Q: What does DFT-r2SCAN give for Ba1 Ca3 Cu1 (Pm-3m)?
A: The per-atom electron population of the occupied Ba(5p) states is 6.0, the centroid of the occupied Ba 5p PDOS (E_F = 0) is -14.75 eV, the per-atom electron population of the occupied Cu(3d) states is 9.9 and the centroid of the occupied Cu 3d PDOS (E_F = 0) is -3.10 eV.

Task: estimate the r²SCAN+U result for Ca1 Ge2 O6 V1 (C2/c).
Answer: per-atom electron population of the occupied Ge(4s) states 0.5, band center ε_4s − E_VBM of occupied Ge states -10.31 eV, per-atom electron population of the occupied Ge(4p) states 1.0, band center ε_4p − E_VBM of occupied Ge states -7.32 eV, per-atom electron population of the occupied V(3d) states 3.5 and band center ε_3d − E_VBM of occupied V states -0.90 eV

Task: estimate the r²SCAN+rVV10 result for C12H16N6NiO2S2 (P-1).
Answer: per-atom electron population of the occupied N(2p) states 3.5, band center ε_2p − E_VBM of occupied N states -4.35 eV, per-atom electron population of the occupied H(1s) states 0.6, band center ε_1s − E_VBM of occupied H states -6.14 eV, per-atom electron population of the occupied S(3p) states 4.3 and band center ε_3p − E_VBM of occupied S states -1.83 eV

Task: estimate the DFT-r2SCAN result for As1 Co1 La1 N1 (P4/nmm).
Answer: per-atom electron population of the occupied La(5d) states 1.7, centroid of the occupied La 5d PDOS (E_F = 0) -3.38 eV, per-atom electron population of the occupied La(4f) states 0.2, centroid of the occupied La 4f PDOS (E_F = 0) -2.44 eV, per-atom electron population of the occupied Co(3d) states 8.0 and centroid of the occupied Co 3d PDOS (E_F = 0) -1.88 eV

Task: estimate the DFT-r2SCAN result for Co1 Fe1 Zr2 (Fm-3m).
Answer: per-atom electron population of the occupied Zr(4d) states 3.2, centroid of the occupied Zr 4d PDOS (E_F = 0) -2.23 eV, per-atom electron population of the occupied Fe(3d) states 6.9, centroid of the occupied Fe 3d PDOS (E_F = 0) -1.56 eV, per-atom electron population of the occupied Co(3d) states 7.8 and centroid of the occupied Co 3d PDOS (E_F = 0) -2.24 eV

Task: estimate the r²SCAN+rVV10 result for C15H10N2S (P-1).
Answer: per-atom electron population of the occupied S(3p) states 3.8 and band center ε_3p − E_VBM of occupied S states -4.23 eV

Task: estimate the r²SCAN+rVV10 result for Ac1 Br6 Na1 Rb2 (P2_1/c).
Answer: per-atom electron population of the occupied Rb(4p) states 6.0, band center ε_4p − E_VBM of occupied Rb states -8.71 eV, per-atom electron population of the occupied Ac(6d) states 1.7, per-atom electron population of the occupied Ac(5f) states 0.4, band center ε_5f − E_VBM of occupied Ac states -0.45 eV and per-atom electron population of the occupied Br(4p) states 5.5

Q: What does DFT-r2SCAN give for Cs1 F5 Rh1 (Imma)?
A: The per-atom electron population of the occupied Cs(5p) states is 6.0, the band center ε_5p − E_VBM of occupied Cs states is -5.56 eV, the per-atom electron population of the occupied Rh(4d) states is 6.6, the band center ε_4d − E_VBM of occupied Rh states is -3.21 eV, the per-atom electron population of the occupied F(2p) states is 5.5 and the band center ε_2p − E_VBM of occupied F states is -3.52 eV.

Q: What does DFT-r2SCAN give for Cu5 La4 Pt2 (P2/m)?
A: The per-atom electron population of the occupied Cu(3d) states is 9.7 and the centroid of the occupied Cu 3d PDOS (E_F = 0) is -3.10 eV.

Q: What does DFT-r2SCAN give for Al3 Dy2 Si2 (C2/m)?
A: The per-atom electron population of the occupied Dy(5d) states is 2.5, the centroid of the occupied Dy 5d PDOS (E_F = 0) is -2.49 eV, the per-atom electron population of the occupied Al(3p) states is 2.0, the centroid of the occupied Al 3p PDOS (E_F = 0) is -3.67 eV, the per-atom electron population of the occupied Si(3p) states is 2.9 and the centroid of the occupied Si 3p PDOS (E_F = 0) is -3.56 eV.

Q: What does DFT-r2SCAN give for Ga1 Hf1 W1 (Pmmn)?
A: The per-atom electron population of the occupied Ga(4p) states is 2.5 and the centroid of the occupied Ga 4p PDOS (E_F = 0) is -2.91 eV.

Q: What does DFT-r2SCAN give for Ag2CuSiSe4 (I-4)?
A: The per-atom electron population of the occupied Ag(4d) states is 9.8, the centroid of the occupied Ag 4d PDOS (E_F = 0) is -3.53 eV, the per-atom electron population of the occupied Cu(3d) states is 9.7, the centroid of the occupied Cu 3d PDOS (E_F = 0) is -2.02 eV, the per-atom electron population of the occupied Si(3p) states is 2.3 and the per-atom electron population of the occupied Se(4p) states is 4.7.

Task: estimate the r²SCAN+U+rVV10 result for Cr1 Cs1 I8 Zn2 (R-3).
Answer: per-atom electron population of the occupied Cs(5p) states 6.0, band center ε_5p − E_VBM of occupied Cs states -7.60 eV, per-atom electron population of the occupied Zn(3d) states 10, band center ε_3d − E_VBM of occupied Zn states -6.49 eV, per-atom electron population of the occupied Cr(3d) states 4.7 and band center ε_3d − E_VBM of occupied Cr states -2.74 eV

Q: What does r²SCAN+rVV10 give for I1 Na1 Pb1 S1 (R3m)?
A: The per-atom electron population of the occupied Pb(6s) states is 2.0, the band center ε_6s − E_VBM of occupied Pb states is -6.75 eV, the per-atom electron population of the occupied Pb(6p) states is 1.6, the per-atom electron population of the occupied S(3p) states is 4.9, the band center ε_3p − E_VBM of occupied S states is -1.75 eV and the per-atom electron population of the occupied I(5p) states is 5.5.

Task: estimate the DFT-r2SCAN result for Al2 Au1 Ir2 Ni1 Ti2 (P-4m2).
Answer: per-atom electron population of the occupied Au(5d) states 9.5, centroid of the occupied Au 5d PDOS (E_F = 0) -6.13 eV, per-atom electron population of the occupied Al(3p) states 2.5 and centroid of the occupied Al 3p PDOS (E_F = 0) -4.12 eV

Task: estimate the DFT-r2SCAN result for La1 Pt1 Rh1 Sn2 (P4/nmm).
Answer: per-atom electron population of the occupied Pt(5d) states 9.0, centroid of the occupied Pt 5d PDOS (E_F = 0) -3.79 eV, per-atom electron population of the occupied Sn(5s) states 1.3, centroid of the occupied Sn 5s PDOS (E_F = 0) -8.02 eV, per-atom electron population of the occupied Sn(5p) states 2.7 and centroid of the occupied Sn 5p PDOS (E_F = 0) -3.36 eV